DFT results

Task: estimate the r²SCAN result for CoPtNi2Si5 in Imm2 ((001) biaxial strain, ε = +3%).
Answer: computed E_gap 0.00 eV

Task: estimate the HSE result for Gd3S2F4 in I4/mmm (+3% [001] uniaxial strain).
Answer: average volume per atom 17.0 Å3/atom

Q: What does OFR2 give for Ir5Co in Amm2 (up-up-down-down spin configuration) (remark: doubtful)?
A: The ΔE with respect to the parallel-spin start is 7.941 meV per Co atom.

Task: estimate the optPBE-vdW result for Y3Zn2In3 in P-62m (remark: doubtful: it includes the strain energy of another functional's geometry).
Answer: ΔEf -0.42 eV atom⁻¹

Q: What does LDA give for HfTa2Fe3 in P4/mmm?
A: The lowest Γ-point phonon frequency excluding acoustic modes (imaginary reported as negative) is 70.84 1/cm.

Q: What does HSE give for SrScNi2Ga2 in P-3m1 (remark: without LO-TO splitting)?
A: The highest-frequency Γ mode without LO–TO splitting is 246 1/cm.

Q: What does GGA-PBEsol give for Cd3ZnSe4 in P-43m?
A: The directionally averaged hole effective mass (harmonic mean) is 0.158 mₑ.

Task: estimate the GGA-PBEsol result for TaV2C2 in P6_3/mmc (fixed TaTi2C2 cell).
Answer: avg. NN distance rNN 2.089 Å and average nearest-neighbor distance at the 3-coordinate V site 2.045 Å